First-principles data

A neutral missing zinc atom (VZn) (site 1 of 3) in Pt1 Zn3 [C2/m] (32-atom cell) was studied in r2SCAN, where its density of states within about 0.4 eV of the Fermi level equals 0.291 states/eV per atom.